| Crystal | Space group | Case | Functional | Remark | Formation energy E_f [eV] | experimental value |
|---|---|---|---|---|---|---|
| Ge₁₅Si | P3m1 | neutral Ge monovacancy (site 6 of 15), 48-atom cell, Si-rich | PET-OMat-S (machine-learned potential) | - | 2.7 | - |
| rutile CoF₂ | - | neutral F self-interstitial, 24-atom cell, Co-rich | PBE | doubtful: it includes the strain energy of another functional's geometry | 1.5 | - |
| TiO₂(B) | C2/m | neutral Ti monovacancy (6-fold site), 36-atom cell, O-rich | AM05 | doubtful: it includes the strain energy of another functional's geometry | 6.3 | - |
| hcp Pd | P63/mmc | neutral Pd vacancy, 36-atom cell, from the pure elements | PBEsol | - | 1.3 | Pd (phase not stated): vacancy formation energy = 1.85 eV (monovacancy enthalpy) |